Simulation summary

compound & symmetry & functional & total-energy difference E − E_Fd$\bar{3}$m [meV atom⁻¹] \\
\hline
hafnium disulfide & P6$_3$/mmc & rev-vdW-DF2 & 208.7 \\